Computed values

| crystal | symmetry | case | method | remark | result |
|---|---|---|---|---|---|
| beta-Ga2O3 | - | Cl–S complex (ClO–SO), net charge +1, at the O lattice position having 3 Ga atoms 1.84 to 1.94 Å away | r²SCAN | - | net Bader charge of one gallium atom located 2.8 Å from the centre of the defect 1.86 e; net Bader charge of one oxygen atom located 3.2 Å from the centre of the defect -1.30 e; net Bader charge of one oxygen atom located 3.4 Å from the centre of the defect -1.31 e; Bader charge on a single Ga atom at 3.6 Å from the defect centre, the lower of 2 distinct values there 1.89 e; q_Bader(Ga) for one atom 3.6 Å from the defect center (higher of 2 distinct values at this distance) 1.96 e; net Bader charge of one oxygen atom located 3.8 Å from the centre of the defect -1.30 e |
| hydroxyl-covered m-ZrO2(-111) with terminal OH at 2.3/nm², bridging OH at 2.3/nm² and H2O at 2.3/nm² | - | Ga atom (in C2H6Ga; bonded to 2 C, and to 2 O of the surface) of the adsorbed product of the step O-H* + GaMe3 → O-GaMe2* + CH4, surface coverage 0.75 nm⁻² | r2SCAN on r2SCAN+rVV10 geometries | the product may have lower forms | ground-state Bader charge of Ga 1.50 e; atoms-in-molecules (AIM) charge on Ga with the core vacancy present and its charge counted 1.82 e; increase in the adsorbate's Bader electron population with the core hole (an overestimate of the charge transfer) 0.23 |
| Ga on Cu's site in amorphous Cu50Ta50 | - | mean over sites | r²SCAN | a learned potential made the glass | QB(Ga) -0.49 e; volume of the Bader basin of Ga 14.5 Å^3; Ga magnetic moment 0 Bohr magnetons; nearest-neighbor distance of Ga 2.39 Å |
| GaN | - | P–Be complex (P_N–Be_i), in the q = +2 charge state | r²SCAN | - | net Bader charge of one gallium atom located 3.0 Å from the centre of the defect 1.46 e; average net Bader charge of 2 gallium atoms at a distance of 3.4 Å from the defect centre 1.59 e; net Bader charge of one gallium atom located 3.5 Å from the centre of the defect 1.47 e; net Bader charge of one nitrogen atom located 4.2 Å from the centre of the defect -1.60 e |
| zinc-blende GaAs | F-43m | Si on As's site next to Te on As's site, charge 0, atom: Ga with 1 Si at 2.36 Å, 2 As at 2.44 Å and 1 Te at 2.71 Å, 2.4 Å from the defect | r²SCAN | - | ground-state Bader charge of Ga 0.45 e; Δq_Bader(Ga) relative to the pristine bulk -0.22 e |
| interstitial Ga in amorphous HfO2 | - | charge state +2, averaged over the lowest-energy site in each cell | r²SCAN | a learned potential made the glass; charge or spin leaves the guest in some cells | QB(Ga) 1.66 e; total spin moment of the cell 1 Bohr magnetons |
| TaN(100) (cubic, clean, distorted) | - | Ga atom (bonded to 3 C, and to N of the surface) of intact adsorbed GaEt3, surface coverage 0.65 nm⁻² | r2SCAN on r2SCAN+rVV10 geometries | the thin slab distorts; the surface is metastable, as it has a lower form | ground-state Bader charge of Ga 1.29 e; atoms-in-molecules (AIM) charge on Ga with the core vacancy present and its charge counted 1.52 e; increase in the adsorbate's Bader electron population with the core hole (an overestimate of the charge transfer) 0.46 |
| sapphire (Al2O3) | - | Ga–Si complex (GaAl–SiAl), charge +1, atom: Ga with 6 O at 1.88 to 2.18 Å, part of the defect | r²SCAN | - | ground-state Bader charge of Ga 1.98 e |
| bare CoSi2(111), ending in a Si-Co-Si trilayer | - | Ga atom (in a molecule with no bond to the surface; bonded to 3 C) of intact adsorbed GaEt3, coverage 0.91 per nm² | r2SCAN on r2SCAN+rVV10 geometries | at best metastable, as a reacted form is lower; a charge-transfer final state, so the main line may lie higher | atoms-in-molecules (AIM) charge on Ga with the core vacancy present and its charge counted 1.17 e; increase in the adsorbate's Bader electron population with the core hole (an overestimate of the charge transfer) 0.67 |
| RhAl | Pm-3m | Ga diffusion via vacancies, on the Rh sublattice, in a pair with one Rh vacancy | r²SCAN | - | QTAIM (Bader) net atomic charge of Ga at the saddle point -0.85 e; m_Ga at the TS 0 Bohr magnetons; relaxation volume at the saddle point 7.0 Å^3; closest Ga-Al contact in the saddle-point configuration 2.62 Å; closest Ga-Rh contact in the saddle-point configuration 2.85 Å |
| Ge | - | Ga–O complex (Ga_Ge–O_i), at the measured lattice, charge -1, atom: Ga with 4 Ge at 2.41 to 2.43 Å, part of the defect | r²SCAN | - | ground-state Bader charge of Ga 0.31 e |
| zinc-blende GaP | F-43m | Pt on Ga's site, charge -3, atom: Ga with 4 P at 2.30 to 2.39 Å, 3.8 Å from the defect | r²SCAN | - | ground-state Bader charge of Ga 0.77 e; Δq_Bader(Ga) relative to the pristine bulk -0.03 e |